Calculated properties

formula  system  method  remark  ¹⁷O NMR quadrupolar coupling parameter C_Q [MHz]
reduced-density amorphous InGaZnO₄ (ρ = 5.24 g cm⁻³)  O atom (bonded to 1 In and 2 Ga; 2.92 Å from the defect) at an O vacancy holding one H (charge -1; as H on metal; the missing O was bonded to 2 Ga and 1 Zn; nearest metals Ga at 1.4 Å, Ga at 1.4 Å, Zn at 1.9 Å, Ga at 3.8 Å and In at 3.8 Å)  HSE06 on r2SCAN geometries  such values missed their lab check; a learned potential made the glass; metals trap two of the electrons, and in HSE06 such forms are almost never as stable as charge +1  6.13